LAK on r2SCAN geometries gives an O atom (bonded to 3 In; 3.93 Å from the defect) at interstitial H (charge -1; as a hydroxyl; nearest metals In at 2.3 Å, Zn at 2.5 Å, In at 2.6 Å, Zn at 2.8 Å and In at 2.9 Å) in a-InGaZnO (In:Ga:Zn = 4:2:3) (remark: such values missed their lab check; a learned potential made the glass; metals trap two of the electrons, and in HSE06 such forms are almost never as stable as charge +1; includes a lasting rearrangement of the glass) a nuclear quadrupole coupling constant C_Q of ¹⁷O of 3.36 MHz. HSE06 on r2SCAN geometries predicts that an O atom (bonded to 2 In and 1 Ga; 2.04 Å from the defect) at interstitial H (charge -1; as a hydroxyl; nearest metals Ga at 2.4 Å, In at 2.5 Å, In at 2.6 Å, Zn at 2.7 Å and In at 3.0 Å) in a-InGaZnO (In:Ga:Zn = 2:1:1) (remark: such values missed their lab check; a learned potential made the glass; it may ionize in a larger cell; metals trap two of the electrons, and in HSE06 such forms are almost never as stable as charge +1) has a nuclear quadrupole coupling constant C_Q of ¹⁷O of 5.16 MHz. HSE06 on r2SCAN geometries gives an O atom (bonded to 2 In and 2 Ga; 3.67 Å from the defect) at interstitial H (charge -1; as H on metal; nearest metals Ga at 1.8 Å, In at 2.0 Å, In at 2.7 Å, In at 3.0 Å and Ga at 3.0 Å) in a-InGaZnO (In:Ga:Zn = 2:2:1) (remark: such values missed their lab check; a learned potential made the glass; usually not the lowest form at this charge) a nuclear quadrupole coupling constant C_Q of ¹⁷O of -2.54 MHz. HSE06 on r2SCAN geometries gives an O atom (bonded to 3 Ga; 3.86 Å from the defect) at interstitial H (charge -1; as a hydroxyl; nearest metals Ga at 2.4 Å, Ga at 2.7 Å, Ga at 2.8 Å, Ga at 2.9 Å and Ga at 3.1 Å) in amorphous Ga2O3 (remark: such values missed their lab check; a learned potential made the glass; metals trap two of the electrons, and in HSE06 such forms are almost never as stable as charge +1; the sign means little, as η is near 1) a nuclear quadrupole coupling constant C_Q of ¹⁷O of -4.85 MHz. r2SCAN with semicore states predicts that an O atom (bonded to 1 In, 2 Ga and 1 Zn at 1.86 to 2.22 Å) in amorphous InGaZnO4 (cooled at 270 K/ps) (defect-free, quenched sample 1) (remark: such values missed their lab check; a learned potential made the glass) has a nuclear quadrupole coupling constant C_Q of ¹⁷O of -3.64 MHz. DFT-r2SCAN gives an O atom (bonded to 1 In and 2 Ga at 1.86 to 2.20 Å) in amorphous In-Ga-Zn oxide (In:Ga:Zn = 1:1:2) (defect-free, quenched sample 2) (remark: such values missed their lab check; a learned potential made the glass) a nuclear quadrupole coupling constant C_Q of ¹⁷O of 4.11 MHz and an asymmetry parameter η of the electric field gradient tensor of 0.20. DFT-r2SCAN gives an O atom (bonded to 3 In; 3.29 Å from the defect) at interstitial H (charge -1; as H on metal; nearest metals Ga at 1.5 Å, Ga at 2.6 Å, Ga at 2.9 Å, In at 2.9 Å and In at 3.3 Å) in amorphous In-Ga oxide (In:Ga = 2:1) (remark: such values missed their lab check; a learned potential made the glass; usually not the lowest form at this charge; includes a lasting rearrangement of the glass) a nuclear quadrupole coupling constant C_Q of ¹⁷O of 3.73 MHz and an asymmetry parameter η of the electric field gradient tensor of 0.23. LAK on r2SCAN geometries gives an O atom (bonded to 2 In and 1 Ga; 3.34 Å from the defect) at interstitial H (charge -1; as a hydroxyl; nearest metals Ga at 2.4 Å, In at 2.5 Å, Ga at 3.0 Å, In at 3.3 Å and Ga at 3.3 Å) in a-InGaZnO (In:Ga:Zn = 1:2:1) (remark: such values missed their lab check; a learned potential made the glass; metals trap two of the electrons, and in HSE06 such forms are almost never as stable as charge +1; includes a lasting rearrangement of the glass; the sign means little, as η is near 1) a nuclear quadrupole coupling constant C_Q of ¹⁷O of -2.74 MHz.